Relaxed structures from a DFT study of the reaction N-Zr(NEtMe)3* + NH3 + NH3 → N-Zr(NH2)(NEtMe)2* + HNEtMe + NH3 (co-reactant's ligand exchange; following N-H* + Zr(NEtMe)4 → N-Zr(NEtMe)3* + HNEtMe; the grafted Zr is bonded to one NH and one NH2 of the surface) on β-Si3N4(0001) with 6.0 NH2 and 6.0 NH per nm²

They can include metastable forms, forms that only their symmetry keeps from distorting, and reference structures, such as a clean host or a free molecule. Many lattices were held, and may come from another functional. Learned potentials proposed many of the starting structures, and made any amorphous part.

A slab (9 C, 74 H, 74 N, 45 Si and 1 Zr atoms), relaxed in r2SCAN+rVV10 with the first 60 atoms held:
203
Lattice="13.1581 0 0 -6.5791 11.3953 0 0 0 27.5" pbc="T T F"
H 10.907 0.976 6
H 6.859 1.361 6
H 1.971 1.461 6
H 4.328 4.775 6
H 0.28 5.159 6
H 8.55 5.26 6
H -2.251 8.573 6
H 6.859 8.958 6
H 1.971 9.058 6
H 4.546 1.866 6.36
H -0.657 2.727 6.36
H 9.268 3.005 6.359
H -2.033 5.664 6.36
H 5.922 6.525 6.36
H 2.69 6.803 6.359
H 4.546 9.463 6.36
H -0.657 10.323 6.36
H -3.89 10.602 6.359
N 8.772 0 7.197
Si 10.487 0.212 7.197
Si 7.731 1.378 7.197
Si 1.52 2.207 7.197
N -0.203 2.392 7.197
N 4.609 2.426 7.197
N 8.752 2.779 7.197
N 2.193 3.798 7.197
Si 3.908 4.011 7.197
Si 1.152 5.177 7.197
Si 8.099 6.006 7.197
N -1.97 6.225 7.197
N 6.376 6.19 7.197
N 2.173 6.577 7.197
N -4.386 7.597 7.197
Si -2.672 7.809 7.197
Si 7.731 8.975 7.197
Si 1.52 9.804 7.197
N -0.203 9.989 7.197
N 4.609 10.023 7.197
N -4.406 10.375 7.197
N 4.386 0 8.649
N 10.985 1.02 8.649
N 1.97 1.372 8.649
N 6.782 1.406 8.649
Si 5.059 1.591 8.649
Si -1.152 2.42 8.649
Si 9.251 3.586 8.649
N -2.193 3.798 8.649
N 4.406 4.818 8.649
N 0.203 5.205 8.649
N 8.549 5.171 8.649
Si -1.52 5.39 8.649
Si 5.427 6.218 8.649
Si 2.672 7.384 8.649
N 4.386 7.597 8.649
N -2.173 8.617 8.649
N 1.97 8.969 8.649
N 6.782 9.003 8.649
Si 5.059 9.188 8.649
Si -1.152 10.017 8.649
Si -3.908 11.183 8.649
Si 10.494 0.201 10.098
Si 7.741 1.388 10.098
Si 1.504 2.211 10.105
N -0.223 2.396 10.098
N 4.612 2.412 10.09
N 8.761 2.793 10.096
N 2.187 3.801 10.131
Si 3.907 3.999 10.098
Si 1.151 5.191 10.124
Si 8.085 6.008 10.099
N -1.955 6.208 10.104
N 6.363 6.19 10.09
N 2.177 6.591 10.093
N -4.384 7.597 10.129
Si -2.663 7.792 10.096
Si 7.739 8.989 10.1
Si 1.505 9.804 10.101
N -0.219 9.992 10.093
N 4.617 10.012 10.091
N -4.402 10.394 10.095
N 2.195 11.394 10.13
N 6.794 1.411 11.548
Si 5.075 1.584 11.542
N 4.416 4.795 11.542
Si 5.413 6.201 11.547
N -2.168 8.598 11.543
Si 5.073 9.176 11.545
Si -1.169 10.008 11.549
N 4.378 0.001 11.647
N 10.988 1.004 11.553
N 1.943 1.386 11.564
Si -1.165 2.415 11.56
Si 9.246 3.605 11.557
N 0.227 5.234 11.606
N 8.532 5.178 11.555
Si -1.491 5.394 11.577
Si 2.67 7.397 11.551
N 4.389 7.594 11.63
N 1.949 8.97 11.553
N 6.791 9.019 11.55
Si -3.924 11.21 11.557
N -2.194 3.807 11.662
N -0.159 2.432 12.94
N 4.583 2.462 12.919
N 8.747 2.724 12.939
N 6.419 6.222 12.926
N 2.209 6.53 12.938
N -0.165 10.019 12.931
N 4.549 10.033 12.925
N -4.413 10.325 12.937
Si 10.465 0.208 12.999
Si 7.72 1.359 13.01
Si 1.536 2.231 13.037
Si 3.91 4.033 13.015
Si 8.106 6.014 13.01
N -2.021 6.26 12.967
Si -2.695 7.838 13.002
Si 7.713 8.964 13.013
Si 1.527 9.796 13.015
Si 1.165 5.186 13.104
N 2.211 3.805 13.181
N 8.764 7.602 13.173
N 2.183 11.388 13.176
H 9.507 2.666 13.617
H -2.511 5.631 13.609
H 2.97 6.514 13.617
H 6.065 6.88 13.62
H 4.131 9.399 13.607
H -3.627 10.229 13.585
H -0.505 10.7 13.609
H 4.309 1.82 13.655
H -0.515 3.061 13.659
N 10.932 1.092 14.402
N 6.72 1.298 14.428
N 4.368 4.902 14.407
N 8.67 5.189 14.423
H -0.561 5.771 14.426
N -2.298 8.823 14.364
N 6.713 8.891 14.424
N 2.074 8.967 14.428
H 1.812 0.39 14.466
H 11.924 1.273 14.493
N 1.894 1.399 14.503
H -1.318 9.01 14.53
H 6.149 2.114 14.611
H 8.368 4.233 14.556
H 5.331 5.12 14.605
N 0.306 5.252 14.6
H 1.743 8.02 14.57
H 6.051 9.645 14.555
H 2.713 1.673 15.024
H 3.756 4.817 15.219
H -2.771 8.551 15.214
H 10.543 0.743 15.269
H 7.228 1.024 15.26
H 10.976 3.348 15.329
H 8.598 5.726 15.278
H 7.221 8.698 15.279
H 2.016 9.507 15.282
H -1.313 7.107 15.944
H 3.764 7.081 15.883
H -2.087 4.944 16.072
H -0.551 1.54 16.319
C -2.066 3.869 16.29
H 3.985 2.99 16.611
Zr 0.657 4.961 16.682
H -0.794 8.542 16.806
H 2.273 2.629 16.851
H 10.183 3.67 16.886
N 2.735 4.683 16.868
C 3.515 7.028 16.945
C -1.117 7.493 16.949
N -0.842 3.527 16.992
H 2.485 7.382 17.063
C 3.08 3.309 17.158
C -0.657 2.112 17.253
H 4.709 5.269 17.255
H -3.176 8.135 17.274
C 3.679 5.609 17.466
N -0.038 6.727 17.534
H 4.172 7.717 17.483
H 10.43 1.552 17.642
C -2.426 7.488 17.742
H 0.307 1.977 17.764
H -2.84 6.477 17.796
C 11.415 1.461 18.109
H 11.624 0.395 18.239
H 3.276 3.133 18.232
H 3.599 5.597 18.575
H 0.647 8.407 18.613
C 0.47 7.327 18.749
H -2.279 7.859 18.761
H -1.772 4.357 18.863
H 1.429 6.886 19.037
H 11.36 1.921 19.1
N 0.965 4.311 19.132
H 1.033 3.302 19.227
H 0.12 4.581 19.649
H 1.775 4.695 19.609
H -0.208 7.213 19.612
N -1.91 4.669 19.829
H -2.351 5.581 19.787
H 10.584 4.038 20.263

A slab (9 C, 74 H, 74 N, 45 Si and 1 Zr atoms), relaxed in r2SCAN+rVV10 with the first 60 atoms held:
203
Lattice="13.1581 0 0 -6.5791 11.3953 0 0 0 27.5" pbc="T T F"
H 10.907 0.976 6
H 6.859 1.361 6
H 1.971 1.461 6
H 4.328 4.775 6
H 0.28 5.159 6
H 8.55 5.26 6
H -2.251 8.573 6
H 6.859 8.958 6
H 1.971 9.058 6
H 4.546 1.866 6.36
H -0.657 2.727 6.36
H 9.268 3.005 6.359
H -2.033 5.664 6.36
H 5.922 6.525 6.36
H 2.69 6.803 6.359
H 4.546 9.463 6.36
H -0.657 10.323 6.36
H -3.89 10.602 6.359
N 8.772 0 7.197
Si 10.487 0.212 7.197
Si 7.731 1.378 7.197
Si 1.52 2.207 7.197
N -0.203 2.392 7.197
N 4.609 2.426 7.197
N 8.752 2.779 7.197
N 2.193 3.798 7.197
Si 3.908 4.011 7.197
Si 1.152 5.177 7.197
Si 8.099 6.006 7.197
N -1.97 6.225 7.197
N 6.376 6.19 7.197
N 2.173 6.577 7.197
N -4.386 7.597 7.197
Si -2.672 7.809 7.197
Si 7.731 8.975 7.197
Si 1.52 9.804 7.197
N -0.203 9.989 7.197
N 4.609 10.023 7.197
N -4.406 10.375 7.197
N 4.386 0 8.649
N 10.985 1.02 8.649
N 1.97 1.372 8.649
N 6.782 1.406 8.649
Si 5.059 1.591 8.649
Si -1.152 2.42 8.649
Si 9.251 3.586 8.649
N -2.193 3.798 8.649
N 4.406 4.818 8.649
N 0.203 5.205 8.649
N 8.549 5.171 8.649
Si -1.52 5.39 8.649
Si 5.427 6.218 8.649
Si 2.672 7.384 8.649
N 4.386 7.597 8.649
N -2.173 8.617 8.649
N 1.97 8.969 8.649
N 6.782 9.003 8.649
Si 5.059 9.188 8.649
Si -1.152 10.017 8.649
Si -3.908 11.183 8.649
Si 10.494 0.201 10.096
Si 7.741 1.388 10.098
Si 1.506 2.21 10.105
N -0.221 2.396 10.095
N 4.611 2.411 10.089
N 8.762 2.792 10.095
N 2.186 3.8 10.132
Si 3.906 3.998 10.094
Si 1.149 5.19 10.132
Si 8.084 6.01 10.096
N -1.951 6.208 10.106
N 6.363 6.196 10.086
N 2.172 6.592 10.095
N -4.382 7.599 10.13
Si -2.659 7.792 10.099
Si 7.74 8.99 10.1
Si 1.505 9.804 10.101
N -0.22 9.992 10.095
N 4.616 10.013 10.089
N -4.4 10.394 10.096
N 2.195 11.394 10.131
N 10.989 1.008 11.548
N 6.795 1.414 11.549
Si 5.075 1.586 11.543
N 4.418 4.798 11.531
N 8.531 5.177 11.55
Si 5.406 6.209 11.538
N 6.79 9.023 11.549
Si 5.07 9.179 11.545
N 1.947 1.385 11.564
Si -1.162 2.417 11.556
Si 9.248 3.606 11.554
N 0.23 5.229 11.62
Si -1.486 5.393 11.581
Si 2.66 7.396 11.556
N 4.379 7.598 11.628
N -2.162 8.597 11.551
N 1.944 8.971 11.554
Si -1.165 10.007 11.554
Si -3.921 11.208 11.559
N 4.382 0.001 11.652
N -2.193 3.807 11.661
N -0.153 2.434 12.933
N 4.585 2.466 12.919
N 8.753 2.727 12.937
N 6.418 6.25 12.905
N 2.197 6.532 12.949
N -0.162 10.02 12.942
N 4.549 10.04 12.924
N -4.409 10.322 12.937
Si 10.467 0.217 12.994
Si 7.722 1.365 13.009
Si 1.541 2.231 13.038
Si 3.914 4.041 13.007
Si 8.098 6.02 12.996
N -2.02 6.253 12.971
Si -2.693 7.83 13.007
Si 7.714 8.963 13.011
Si 1.533 9.801 13.016
Si 1.161 5.178 13.134
N 8.764 0 13.175
N 2.22 3.804 13.185
N 8.766 7.6 13.171
H 9.514 2.667 13.615
H -2.507 5.628 13.615
H 2.969 6.515 13.616
H 6.071 6.916 13.595
H 4.114 9.408 13.599
H -3.63 10.225 13.593
H -0.49 10.722 13.608
H 4.291 1.828 13.651
H -0.506 3.066 13.651
N 10.947 1.108 14.395
N 6.723 1.312 14.428
N 4.398 4.937 14.364
N 8.614 5.179 14.415
N -2.295 8.794 14.384
N 6.71 8.89 14.418
N 2.115 8.979 14.418
H 1.803 0.385 14.471
H 11.95 1.242 14.459
N 1.885 1.394 14.504
H 8.297 4.221 14.503
H 5.361 5.183 14.518
H -0.533 5.711 14.546
H -1.322 9.041 14.502
H 6.031 9.632 14.533
H 6.135 2.119 14.593
H 1.806 8.027 14.572
N 0.346 5.198 14.662
H 2.685 1.674 15.052
H 3.802 4.937 15.191
H -2.706 8.464 15.246
H 10.584 0.712 15.253
H 7.235 1.063 15.266
H -2.163 3.991 15.256
H 8.449 5.7 15.267
H 7.214 8.718 15.278
H 2.078 9.521 15.271
H -0.506 7.731 15.845
H 4.156 7.182 15.855
H -0.8 2.216 16.121
H -2.235 5.532 16.125
C -2.273 4.445 16.241
H 4.172 3.176 16.4
H 9.9 4.184 16.641
H 2.466 2.816 16.745
Zr 0.896 5.132 16.788
H 0.328 8.979 16.762
N 2.973 4.858 16.88
C 3.968 7.138 16.931
C -0.275 8.059 16.863
H 10.002 1.961 17.002
C 3.311 3.454 17.032
C -1.053 2.525 17.137
N -1.184 3.999 17.12
H 2.988 7.584 17.116
H -2.067 9.261 17.123
H 5.004 5.275 17.165
C 4.023 5.704 17.434
H 4.724 7.748 17.435
N 0.506 7.021 17.509
C 10.87 1.797 17.645
H -2.261 7.558 17.596
C -1.571 8.41 17.597
H 11.061 0.72 17.687
H -0.192 2.283 17.763
H 3.56 3.195 18.075
H -1.425 4.316 18.07
H 3.989 5.681 18.541
H -1.378 8.691 18.636
H 10.611 2.13 18.655
N 0.976 4.209 18.74
H 1.549 8.426 18.692
C 1.037 7.455 18.791
H 1.876 4.107 19.199
H 1.756 6.731 19.176
H 0.333 3.618 19.256
H 0.26 7.577 19.562
H -0.694 5.456 19.704
H -2.062 6.357 19.654
N -1.713 5.412 19.776
H -1.94 5.132 20.724

A slab (9 C, 74 H, 74 N, 45 Si and 1 Zr atoms), relaxed in r2SCAN+rVV10 with the first 60 atoms held:
203
Lattice="13.1581 0 0 -6.5791 11.3953 0 0 0 27.5" pbc="T T F"
H 10.907 0.976 6
H 6.859 1.361 6
H 1.971 1.461 6
H 4.328 4.775 6
H 0.28 5.159 6
H 8.55 5.26 6
H -2.251 8.573 6
H 6.859 8.958 6
H 1.971 9.058 6
H 4.546 1.866 6.36
H -0.657 2.727 6.36
H 9.268 3.005 6.359
H -2.033 5.664 6.36
H 5.922 6.525 6.36
H 2.69 6.803 6.359
H 4.546 9.463 6.36
H -0.657 10.323 6.36
H -3.89 10.602 6.359
N 8.772 0 7.197
Si 10.487 0.212 7.197
Si 7.731 1.378 7.197
Si 1.52 2.207 7.197
N -0.203 2.392 7.197
N 4.609 2.426 7.197
N 8.752 2.779 7.197
N 2.193 3.798 7.197
Si 3.908 4.011 7.197
Si 1.152 5.177 7.197
Si 8.099 6.006 7.197
N -1.97 6.225 7.197
N 6.376 6.19 7.197
N 2.173 6.577 7.197
N -4.386 7.597 7.197
Si -2.672 7.809 7.197
Si 7.731 8.975 7.197
Si 1.52 9.804 7.197
N -0.203 9.989 7.197
N 4.609 10.023 7.197
N -4.406 10.375 7.197
N 4.386 0 8.649
N 10.985 1.02 8.649
N 1.97 1.372 8.649
N 6.782 1.406 8.649
Si 5.059 1.591 8.649
Si -1.152 2.42 8.649
Si 9.251 3.586 8.649
N -2.193 3.798 8.649
N 4.406 4.818 8.649
N 0.203 5.205 8.649
N 8.549 5.171 8.649
Si -1.52 5.39 8.649
Si 5.427 6.218 8.649
Si 2.672 7.384 8.649
N 4.386 7.597 8.649
N -2.173 8.617 8.649
N 1.97 8.969 8.649
N 6.782 9.003 8.649
Si 5.059 9.188 8.649
Si -1.152 10.017 8.649
Si -3.908 11.183 8.649
N 8.773 0 10.131
Si 10.493 0.2 10.096
Si 7.739 1.39 10.101
Si 1.507 2.211 10.097
N -0.219 2.394 10.094
N 4.615 2.414 10.092
N 8.762 2.793 10.097
N 2.191 3.8 10.124
Si 3.911 3.999 10.101
Si 1.155 5.19 10.114
Si 8.084 6.008 10.1
N -1.96 6.21 10.099
N 6.361 6.193 10.095
N 2.177 6.592 10.095
N -4.386 7.597 10.133
Si -2.664 7.796 10.1
Si 7.736 8.987 10.102
Si 1.505 9.804 10.1
N -0.22 9.991 10.093
N 4.617 10.01 10.094
N -4.399 10.387 10.093
N 10.991 1.007 11.549
N 1.953 1.374 11.544
N 4.416 4.8 11.549
N 4.382 0.005 11.644
N 6.795 1.422 11.553
Si 5.075 1.592 11.554
Si -1.156 2.41 11.557
Si 9.249 3.603 11.557
N 0.222 5.221 11.579
N 8.536 5.178 11.558
Si -1.492 5.39 11.564
Si 5.411 6.204 11.555
Si 2.658 7.395 11.561
N 4.38 7.594 11.646
N -2.168 8.602 11.552
N 1.946 8.973 11.555
N 6.789 9.017 11.556
Si 5.069 9.179 11.554
Si -1.169 10.011 11.551
Si -3.914 11.199 11.552
N -2.189 3.801 11.665
N -0.145 2.413 12.942
N 4.589 2.462 12.94
N 8.75 2.731 12.941
N 6.416 6.212 12.938
N -2.028 6.255 12.948
N 2.171 6.526 12.948
N -0.169 10.025 12.933
N 4.545 10.043 12.934
N -4.414 10.328 12.935
Si 10.456 0.219 12.991
Si 7.713 1.369 13.019
Si 1.56 2.213 13.006
Si 3.91 4.03 13.02
Si 8.108 6.018 13.009
Si -2.688 7.838 13.015
Si 7.716 8.967 13.019
Si 1.521 9.811 13.01
N 2.212 3.793 13.141
Si 1.152 5.154 13.071
N 8.76 0.005 13.168
N 8.767 7.603 13.181
H 4.168 1.831 13.624
H 9.505 2.673 13.624
H -0.447 3.142 13.593
H -2.518 5.626 13.585
H 2.938 6.485 13.621
H 6.062 6.868 13.634
H 4.104 9.41 13.604
H -3.658 10.289 13.62
H -0.508 10.702 13.618
N 10.946 1.117 14.397
N 6.729 1.296 14.436
H 11.951 1.272 14.379
N 2.138 1.395 14.409
N 4.295 4.927 14.433
N 8.661 5.186 14.441
H -0.604 5.659 14.383
N -2.258 8.76 14.41
N 6.714 8.896 14.427
N 2.074 8.983 14.415
H 8.303 4.24 14.535
N 0.229 5.077 14.513
H 1.748 8.032 14.535
H 6.029 9.631 14.54
H 1.822 0.457 14.605
H 6.056 2.038 14.58
H -1.275 8.949 14.559
H 5.254 5.105 14.686
H 2.221 1.957 15.246
H 3.689 4.743 15.23
H 10.682 0.638 15.252
H 7.235 1.08 15.285
H 8.448 5.722 15.278
H -2.708 8.455 15.263
H 7.212 8.717 15.29
H 2.002 9.505 15.279
H 11.086 2.981 15.488
H -2.591 4.509 15.503
H 2.972 6.984 15.812
H -0.144 1.279 15.947
N -2.005 3.853 16.025
H -1.385 6.68 16.11
Zr 0.335 4.448 16.545
H 4.168 3.354 16.917
H 10.677 3.681 16.917
C 2.712 7.014 16.871
C -0.059 1.248 17.037
H 1.633 7.176 16.962
N 2.415 4.545 17.093
H 0.806 0.585 17.244
H 2.671 2.453 17.243
C -1.3 6.897 17.183
H -0.85 7.906 17.243
H 5.101 11.004 17.174
H 4.225 5.591 17.337
H -3.309 7.724 17.308
H 3.225 7.874 17.314
H 10.963 1.214 17.454
N 0.219 2.582 17.516
C 3.205 3.381 17.459
C 3.147 5.727 17.54
C 11.848 0.593 17.626
H -3.218 5.983 17.636
N -0.406 5.925 17.798
C -2.707 6.939 17.779
H 3.456 3.373 18.535
H 3.076 5.822 18.642
H 11.946 0.441 18.705
C 0.57 2.581 18.922
H -1.936 4.312 18.919
H -2.682 7.155 18.851
N 10.375 3.753 19.013
H 1.344 1.827 19.149
C 0.031 6.325 19.117
H 0.459 7.342 19.107
H 0.975 3.554 19.219
H 10.632 2.905 19.506
H 0.807 5.649 19.484
H -0.284 2.37 19.587
H 9.741 4.268 19.614
H -0.782 6.327 19.862

A slab (9 C, 74 H, 74 N, 45 Si and 1 Zr atoms), relaxed in r2SCAN+rVV10 with the first 60 atoms held:
203
Lattice="13.1581 0 0 -6.5791 11.3953 0 0 0 27.5" pbc="T T F"
H 10.907 0.976 6
H 6.859 1.361 6
H 1.971 1.461 6
H 4.328 4.775 6
H 0.28 5.159 6
H 8.55 5.26 6
H -2.251 8.573 6
H 6.859 8.958 6
H 1.971 9.058 6
H 4.546 1.866 6.36
H -0.657 2.727 6.36
H 9.268 3.005 6.359
H -2.033 5.664 6.36
H 5.922 6.525 6.36
H 2.69 6.803 6.359
H 4.546 9.463 6.36
H -0.657 10.323 6.36
H -3.89 10.602 6.359
N 8.772 0 7.197
Si 10.487 0.212 7.197
Si 7.731 1.378 7.197
Si 1.52 2.207 7.197
N -0.203 2.392 7.197
N 4.609 2.426 7.197
N 8.752 2.779 7.197
N 2.193 3.798 7.197
Si 3.908 4.011 7.197
Si 1.152 5.177 7.197
Si 8.099 6.006 7.197
N -1.97 6.225 7.197
N 6.376 6.19 7.197
N 2.173 6.577 7.197
N -4.386 7.597 7.197
Si -2.672 7.809 7.197
Si 7.731 8.975 7.197
Si 1.52 9.804 7.197
N -0.203 9.989 7.197
N 4.609 10.023 7.197
N -4.406 10.375 7.197
N 4.386 0 8.649
N 10.985 1.02 8.649
N 1.97 1.372 8.649
N 6.782 1.406 8.649
Si 5.059 1.591 8.649
Si -1.152 2.42 8.649
Si 9.251 3.586 8.649
N -2.193 3.798 8.649
N 4.406 4.818 8.649
N 0.203 5.205 8.649
N 8.549 5.171 8.649
Si -1.52 5.39 8.649
Si 5.427 6.218 8.649
Si 2.672 7.384 8.649
N 4.386 7.597 8.649
N -2.173 8.617 8.649
N 1.97 8.969 8.649
N 6.782 9.003 8.649
Si 5.059 9.188 8.649
Si -1.152 10.017 8.649
Si -3.908 11.183 8.649
N 8.773 0 10.131
Si 10.493 0.2 10.096
Si 7.739 1.391 10.101
Si 1.507 2.211 10.098
N -0.22 2.393 10.095
N 4.616 2.414 10.092
N 8.762 2.794 10.097
N 2.191 3.8 10.124
Si 3.911 4 10.101
Si 1.156 5.19 10.112
Si 8.084 6.008 10.1
N -1.961 6.209 10.098
N 6.361 6.193 10.095
N 2.178 6.592 10.095
N -4.387 7.597 10.133
Si -2.665 7.796 10.1
Si 7.736 8.987 10.102
Si 1.504 9.804 10.1
N -0.22 9.991 10.093
N 4.617 10.011 10.093
N -4.399 10.387 10.093
N 10.99 1.006 11.55
N 1.952 1.374 11.545
N 4.383 0.004 11.644
N 6.794 1.422 11.553
Si 5.074 1.592 11.554
Si -1.156 2.41 11.558
Si 9.248 3.604 11.558
N 4.415 4.8 11.55
N 0.222 5.222 11.575
N 8.533 5.178 11.559
Si -1.492 5.39 11.562
Si 5.41 6.205 11.554
Si 2.66 7.397 11.559
N 4.381 7.596 11.644
N -2.171 8.602 11.552
N 1.946 8.974 11.554
N 6.789 9.02 11.556
Si 5.069 9.179 11.553
Si -1.17 10.01 11.55
Si -3.914 11.199 11.553
N -2.189 3.801 11.666
N -0.145 2.413 12.943
N 4.588 2.461 12.939
N 8.748 2.731 12.943
N 6.413 6.212 12.939
N -2.031 6.255 12.943
N 2.175 6.528 12.944
N -0.171 10.021 12.932
N 4.544 10.042 12.933
N -4.411 10.327 12.936
Si 10.455 0.218 12.992
Si 7.713 1.369 13.019
Si 1.561 2.213 13.007
Si 3.909 4.029 13.021
Si 8.104 6.02 13.01
Si -2.689 7.837 13.016
Si 7.715 8.968 13.02
Si 1.52 9.81 13.01
N 2.209 3.794 13.143
Si 1.152 5.158 13.066
N 8.758 0.004 13.171
N 8.765 7.604 13.181
H 4.16 1.831 13.619
H 9.503 2.672 13.625
H -0.443 3.151 13.586
H -2.517 5.626 13.582
H 2.939 6.488 13.62
H 6.059 6.87 13.635
H 4.106 9.408 13.604
H -3.652 10.281 13.618
H -0.516 10.692 13.619
N 10.943 1.116 14.396
N 6.726 1.298 14.434
H 11.947 1.274 14.389
N 2.15 1.398 14.407
N 4.295 4.915 14.44
N 8.657 5.188 14.439
H -0.594 5.696 14.377
N -2.257 8.751 14.416
N 6.714 8.896 14.427
N 2.072 8.983 14.416
H 8.313 4.237 14.533
N 0.223 5.092 14.499
H 1.742 8.035 14.54
H 6.029 9.631 14.545
H 1.86 0.45 14.595
H 6.04 2.023 14.592
H -1.273 8.925 14.569
H 5.254 5.105 14.688
H 3.698 4.716 15.24
H 10.677 0.645 15.255
H 7.195 1.011 15.282
H 2.229 1.953 15.25
H 8.466 5.718 15.283
H -2.708 8.44 15.267
H 7.212 8.713 15.289
H 2.006 9.506 15.28
H 11.122 3.016 15.371
H -2.587 4.529 15.418
H 2.862 6.923 15.793
H 0.011 1.086 15.872
N -2.015 3.866 15.946
H -1.551 6.581 16.166
Zr 0.316 4.42 16.514
H 10.572 3.624 16.762
C 2.681 6.974 16.867
C -0.128 1.183 16.95
H 4.121 3.273 17.031
H 1.615 7.157 17.037
N 2.39 4.506 17.113
H 12.001 0.856 17.187
H 7.903 3.041 17.228
C -1.438 6.773 17.241
H 4.212 5.549 17.277
H -1.082 7.819 17.318
H 3.246 7.827 17.256
H 0.549 0.449 17.427
H 2.593 2.421 17.367
N 0.164 2.522 17.384
H -3.526 7.349 17.43
C 3.146 3.344 17.55
C 3.141 5.688 17.521
H 8.903 1.853 17.712
N 8.748 2.855 17.762
H -3.201 5.647 17.825
N -0.435 5.87 17.78
C -2.811 6.666 17.904
H 3.375 3.385 18.631
H 3.116 5.789 18.624
H 8.53 3.061 18.732
C 0.24 2.618 18.834
H -2.765 6.93 18.964
H 0.75 3.554 19.099
C -0.022 6.22 19.12
H 0.882 1.81 19.23
H -1.735 3.419 19.2
H 0.228 7.293 19.193
H 11.507 1.653 19.332
H 0.874 5.661 19.4
C -1.115 2.583 19.54
H -0.791 6.014 19.879
H -0.992 2.661 20.625
